Computed values

Nb12In3Si (space group Pmmm); r2SCAN; N_4d(E_F) of Nb in states/(eV·Nb atom) 1.50; N_5s(E_F) of In in states/(eV·In atom) 0.036; N_5p(E_F) of In in states/(eV·In atom) 0.46; N_3p(E_F) of Si in states/(eV·Si atom) 0.35
V4ZnC2Sb (space group P-6m2); r2SCAN; N_3d(E_F) of V in states/(eV·V atom) 0.78; N_3d(E_F) of Zn in states/(eV·Zn atom) 0.015; N_2p(E_F) of C in states/(eV·C atom) 0.042; N_5s(E_F) of Sb in states/(eV·Sb atom) 0.023; N_5p(E_F) of Sb in states/(eV·Sb atom) 0.34
Sc3Nb (space group I4/mmm); r2SCAN; N_3d(E_F) of Sc in states/(eV·Sc atom) 0.56; N_4d(E_F) of Nb in states/(eV·Nb atom) 0.74
Hf3Si2 (space group P4/mbm); r2SCAN; N_5d(E_F) of Hf in states/(eV·Hf atom) 0.87; N_3p(E_F) of Si in states/(eV·Si atom) 0.13
Ti2GaC MAX phase (space group P63/mmc); r2SCAN; N_3d(E_F) of Ti in states/(eV·Ti atom) 0.52; N_4s(E_F) of Ga in states/(eV·Ga atom) 0.025; N_4p(E_F) of Ga in states/(eV·Ga atom) 0.11; N_2p(E_F) of C in states/(eV·C atom) 0.023
SrAgGa2Sn (space group Imm2); r2SCAN; N_4d(E_F) of Sr in states/(eV·Sr atom) 0.23; N_4d(E_F) of Ag in states/(eV·Ag atom) 0.049; N_4s(E_F) of Ga in states/(eV·Ga atom) 0.048; N_4p(E_F) of Ga in states/(eV·Ga atom) 0.19; N_5s(E_F) of Sn in states/(eV·Sn atom) 0.022; N_5p(E_F) of Sn in states/(eV·Sn atom) 0.29
BaSr2Pt (space group Cmcm); r²SCAN+rVV10; N_5d(E_F) of Ba in states/(eV·Ba atom) 0.66; N_4d(E_F) of Sr in states/(eV·Sr atom) 0.45; N_5d(E_F) of Pt in states/(eV·Pt atom) 0.065
SrPd2ZnAl (space group I-4m2); r2SCAN; N_4d(E_F) of Sr in states/(eV·Sr atom) 0.38; N_4d(E_F) of Pd in states/(eV·Pd atom) 0.17; N_3d(E_F) of Zn in states/(eV·Zn atom) 0.008; N_3p(E_F) of Al in states/(eV·Al atom) 0.59
YSc2Al (space group Immm); r2SCAN; N_4d(E_F) of Y in states/(eV·Y atom) 1.22; N_3d(E_F) of Sc in states/(eV·Sc atom) 1.08; N_3p(E_F) of Al in states/(eV·Al atom) 0.30
FeIr5In4 (space group P4/mmm); r2SCAN; N_3d(E_F) of Fe in states/(eV·Fe atom) 0.47; N_5d(E_F) of Ir in states/(eV·Ir atom) 0.45; N_5s(E_F) of In in states/(eV·In atom) 0.019; N_5p(E_F) of In in states/(eV·In atom) 0.12
NbFeSi (space group P21/m); r2SCAN; N_4d(E_F) of Nb in states/(eV·Nb atom) 0.68; N_3d(E_F) of Fe in states/(eV·Fe atom) 0.73; N_3p(E_F) of Si in states/(eV·Si atom) 0.11
Y3RhGa3Ge2 (space group P-62m); r2SCAN; N_4d(E_F) of Y in states/(eV·Y atom) 0.40; N_4d(E_F) of Rh in states/(eV·Rh atom) 0.26; N_4s(E_F) of Ga in states/(eV·Ga atom) 0.028; N_4p(E_F) of Ga in states/(eV·Ga atom) 0.15; N_4s(E_F) of Ge in states/(eV·Ge atom) 0.023; N_4p(E_F) of Ge in states/(eV·Ge atom) 0.080
BaSr2SnN (space group P4/mmm); r²SCAN+rVV10; N_5d(E_F) of Ba in states/(eV·Ba atom) 0.47; N_4d(E_F) of Sr in states/(eV·Sr atom) 0.33; N_5s(E_F) of Sn in states/(eV·Sn atom) 0.008; N_5p(E_F) of Sn in states/(eV·Sn atom) 1.95; N_2p(E_F) of N in states/(eV·N atom) 0.25
Zr3FeAl3Ge2 (space group P-62m); r2SCAN; N_4d(E_F) of Zr in states/(eV·Zr atom) 0.79; N_3d(E_F) of Fe in states/(eV·Fe atom) 0.83; N_3p(E_F) of Al in states/(eV·Al atom) 0.14; N_4s(E_F) of Ge in states/(eV·Ge atom) 0.006; N_4p(E_F) of Ge in states/(eV·Ge atom) 0.096
Au4In3Sb3 (space group P3m1); r2SCAN; N_5d(E_F) of Au in states/(eV·Au atom) 0.096; N_5s(E_F) of In in states/(eV·In atom) 0.13; N_5p(E_F) of In in states/(eV·In atom) 0.22; N_5s(E_F) of Sb in states/(eV·Sb atom) 0.046; N_5p(E_F) of Sb in states/(eV·Sb atom) 0.45
TiSnSe4 (space group P2/m); r²SCAN+rVV10; N_3d(E_F) of Ti in states/(eV·Ti atom) 0.18; N_5s(E_F) of Sn in states/(eV·Sn atom) 0.096; N_5p(E_F) of Sn in states/(eV·Sn atom) 0.020; N_4p(E_F) of Se in states/(eV·Se atom) 0.32
Sr2Cu3ZnGe4 (space group P-4m2); r2SCAN; N_4d(E_F) of Sr in states/(eV·Sr atom) 0.28; N_3d(E_F) of Cu in states/(eV·Cu atom) 0.15; N_3d(E_F) of Zn in states/(eV·Zn atom) 0.017; N_4s(E_F) of Ge in states/(eV·Ge atom) 0.047; N_4p(E_F) of Ge in states/(eV·Ge atom) 0.49
La2RuPt3Al4 (space group P-4m2); r2SCAN; N_5d(E_F) of La in states/(eV·La atom) 0.87; N_4f(E_F) of La in states/(eV·La atom) 0.089; N_4d(E_F) of Ru in states/(eV·Ru atom) 0.41; N_5d(E_F) of Pt in states/(eV·Pt atom) 0.21; N_3p(E_F) of Al in states/(eV·Al atom) 0.54
Co5NiGa6 (space group Cmmm); r2SCAN; N_3d(E_F) of Co in states/(eV·Co atom) 0.34; N_3d(E_F) of Ni in states/(eV·Ni atom) 0.22; N_4s(E_F) of Ga in states/(eV·Ga atom) 0.015; N_4p(E_F) of Ga in states/(eV·Ga atom) 0.11
Ba3Ga2Si3 (space group Cmcm); r2SCAN; N_5d(E_F) of Ba in states/(eV·Ba atom) 0.57; N_4s(E_F) of Ga in states/(eV·Ga atom) 0.039; N_4p(E_F) of Ga in states/(eV·Ga atom) 0.31; N_3p(E_F) of Si in states/(eV·Si atom) 0.39
Ca3PuS4 (space group P4/mmm); r2SCAN; N_3d(E_F) of Ca in states/(eV·Ca atom) 0.057; N_6d(E_F) of Pu in states/(eV·Pu atom) 0.22; N_5f(E_F) of Pu in states/(eV·Pu atom) 1.12; N_3p(E_F) of S in states/(eV·S atom) 0.012
CaYPdZn (space group Amm2); r2SCAN; N_3d(E_F) of Ca in states/(eV·Ca atom) 0.50; N_4d(E_F) of Y in states/(eV·Y atom) 1.01; N_4d(E_F) of Pd in states/(eV·Pd atom) 0.092; N_3d(E_F) of Zn in states/(eV·Zn atom) 0.008
WP2 (space group Cmc21); r2SCAN; N_5d(E_F) of W in states/(eV·W atom) 0.38; N_3p(E_F) of P in states/(eV·P atom) 0.049
MnNi14Ir (space group Amm2); r2SCAN; N_3d(E_F) of Mn in states/(eV·Mn atom) 0.37; N_3d(E_F) of Ni in states/(eV·Ni atom) 1.04; N_5d(E_F) of Ir in states/(eV·Ir atom) 0.81
Ba2Ni3Ge2 (space group Pmma); r2SCAN; N_5d(E_F) of Ba in states/(eV·Ba atom) 0.46; N_3d(E_F) of Ni in states/(eV·Ni atom) 0.70; N_4s(E_F) of Ge in states/(eV·Ge atom) 0.020; N_4p(E_F) of Ge in states/(eV·Ge atom) 0.45
AuSc6O12 (space group R-3); r2SCAN; N_5d(E_F) of Au in states/(eV·Au atom) 0.16; N_3d(E_F) of Sc in states/(eV·Sc atom) 0.047; N_2p(E_F) of O in states/(eV·O atom) 0.56
LaYSi3 (space group Cmcm); r2SCAN; N_5d(E_F) of La in states/(eV·La atom) 0.42; N_4f(E_F) of La in states/(eV·La atom) 0.14; N_4d(E_F) of Y in states/(eV·Y atom) 0.47; N_3p(E_F) of Si in states/(eV·Si atom) 0.22
pyrite-type RhSe2 (space group Pa-3); r2SCAN; N_4d(E_F) of Rh in states/(eV·Rh atom) 1.01; N_4p(E_F) of Se in states/(eV·Se atom) 0.49
V8CrAl2 (space group C2/m); r2SCAN; N_3d(E_F) of V in states/(eV·V atom) 0.70; N_3d(E_F) of Cr in states/(eV·Cr atom) 0.44; N_3p(E_F) of Al in states/(eV·Al atom) 0.13
TiCrMn2 (space group Fm-3m); r2SCAN; N_3d(E_F) of Ti in states/(eV·Ti atom) 1.27; N_3d(E_F) of Cr in states/(eV·Cr atom) 0.54; N_3d(E_F) of Mn in states/(eV·Mn atom) 0.59
YSc2S3 (space group Immm); r2SCAN; N_4d(E_F) of Y in states/(eV·Y atom) 0.67; N_3d(E_F) of Sc in states/(eV·Sc atom) 0.92; N_3p(E_F) of S in states/(eV·S atom) 0.068
Hf3Co4As4 (space group Pm); r2SCAN; N_5d(E_F) of Hf in states/(eV·Hf atom) 0.31; N_3d(E_F) of Co in states/(eV·Co atom) 0.59; N_4s(E_F) of As in states/(eV·As atom) 0.009; N_4p(E_F) of As in states/(eV·As atom) 0.089